DFT results

Compound  Case  Functional  Remark  Result
L12 ScAl3  cadmium dopant on a scandium site  DFT (PBEsol)  not checked against measurements  relaxation volume 6.3 Å³; slope of the formation energy with tensile biaxial strain in the (001) plane -57 meV/%; slope of the formation energy with tensile strain under uniaxial stress along [100] -23 meV/%
NH2/NH-terminated β-Si3N4(0001) (6.0 NH2 nm⁻², 6.0 NH nm⁻²)  band of the symmetric N-H stretch of NH2 bonded to Hf and Si (one mode per cell) at the reacting site after the step N-H* + Hf(NEtMe)4 → N-Hf(NEtMe)3* + HNEtMe, computational cell 1.5 nm² in area  DFT (PBEsol)  not checked against measurements; the product may have lower forms  infrared intensity (per cell, field normal to the surface) 0.0 km/mol
corundum (Al2O3)  phosphorus dopant on an aluminum site, +2 charge state, 1 × 10²⁰ defects per cm³, excluding phonon scattering by free carriers  PBEsol (partly with r²SCAN force constants) + T-matrix and Boltzmann transport  the same calculation in r2SCAN missed its lab check on dopants that give free carriers; the defect's scattering is probably a little low  mean phonon-defect scattering rate from the force-constant change alone (2 THz) 0.18 ns⁻¹; mean phonon-defect scattering rate from the force-constant change alone (3 THz) 1.0 ns⁻¹; mean phonon-defect scattering rate from the force-constant change alone (4 THz) 4.1 ns⁻¹; mean phonon-defect scattering rate from the force-constant change alone (6 THz) 63 ns⁻¹; mean phonon-defect scattering rate from the force-constant change alone (8 THz) 93 ns⁻¹; mean phonon-defect scattering rate from the force-constant change alone (12 THz) 130 ns⁻¹
amorphous oxide with a metal composition of In:Ga:Zn = 1:2:1  Zn atom (neighbours O at 1.94, 2.01, 2.05 and 2.19 Å; H at 1.78 Å; nearest metal Ga at 2.90 Å; 1.78 Å from the defect) at interstitial H (charge 0; as H on metal; nearest metals Zn at 1.8 Å, Ga at 2.2 Å, In at 3.2 Å, In at 3.3 Å and Ga at 3.3 Å)  r2SCAN meta-GGA  a learned potential made the glass; the structure isn't a minimum in HSE06; the isotropic part lacks core polarization; this form is never the stable one in HSE06  isotropic ⁶⁷Zn hyperfine coupling -51.1 MHz; principal ⁶⁷Zn hyperfine value (smallest in size) -36.8 MHz; principal ⁶⁷Zn hyperfine value (middle in size) -52.3 MHz; principal ⁶⁷Zn hyperfine value (largest in size) -64.3 MHz
cuprite Cu2O  molybdenum dopant on a copper site, using elemental reference phases for the atomic chemical potentials  rev-vdW-DF2 with HSE06 band edges  not checked against measurements  formation energy with Fermi level in mid gap 1.70 eV; most stable charge with Fermi level in mid gap 0.00 e
bare Ru(0001)  reaction Ru(EtCp)2 → C14H17Ru* + H* (by C-H scission; Ru(EtCp)2 = bis(ethylcyclopentadienyl)ruthenium) at a full inhibitor layer of trimethoxy(propyl)silane (bound by Si(nPr)(OMe)3 → SiC6H15O3* + ½ H2; 1.9 per nm²), 1.57 nm² cell  rev-vdW-DF2//r²SCAN+rVV10  not checked against measurements  reaction energy (from the separated reactants to the adsorbed products) 0.21 eV
RuAl(110) + 1.0 I/nm² (adsorbed on the bare surface)  periodic surface cell, 1.00 nm² in area  r²SCAN+rVV10  its electronic state is in doubt; r2SCAN+rVV10's magnetism here may be an artefact  mean Bader charge before the modification (surface Ru bonded to 1 I of the added atoms) -1.82 e; mean Bader charge after the modification (surface Ru bonded to 1 I of the added atoms) -1.68 e; mean length of the intact back bonds to Al before the modification (surface Ru bonded to 1 I of the added atoms) 2.578 Å; mean length of the intact back bonds to Al after the modification (surface Ru bonded to 1 I of the added atoms) 2.606 Å
the gas-phase dissociative electron attachment e⁻ + SiMe3(vinyl) → SiMe3⁻ + C2H3  -  B2GP-PLYP-D3(BJ)//ωB97X-D3(BJ)  not checked against measurements  thermochemical threshold energy at 0 K 3.49 eV